Simulation summary

trigonal Ba1 O6 Pb1 Ru2 (P3m1, trigonal); GGA-PBEsol; volume 14.4 Å³ per atom
Mg6MnAs2 (P-62m), +1.5% uniaxial strain along [0001], other dimensions held; PBEsol+SOC; magnetic moment per atom 0.40 Bohr magnetons per atom
tetragonal Ag4 Ba2 Cu1 Ge3 (P-4m2, tetragonal), +0.5% (001) biaxial strain; GGA-PBEsol (remark: doubtful); DOS near E_F (about ±0.2 eV) 0.414 states/eV per atom
rhombohedral Li1 Rh1 Se2 (R-3m, rhombohedral); MACE-MPA-0 (machine-learned potential); C44 12.65 GPa; Poisson's ratio (Voigt–Reuss–Hill average) 0.328; polycrystalline longitudinal sound velocity 3.662 km/s; transverse elastic wave velocity in the polycrystal 1.853 km/s; Debye temperature from elastic constants 232.6 K
tetragonal Mo1 O5 Sr2 (I4mm, tetragonal); GGA-PBEsol; computed smallest direct gap 3.150 eV
Au2AgPd2Zn2 (C2/m); HSE; computed band-gap energy 0.00 eV
Cs2NaScCl6 (P4/mmm), P4/mmm order with 33% unlike pairs; HSE; configurational energy (Fm-3m ordering taken as zero) 94.43 meV/atom
tetragonal Fe5 Ge1 Sn2 (I4/mmm, tetragonal); GGA-PBEsol; heat of formation 0.12 eV atom⁻¹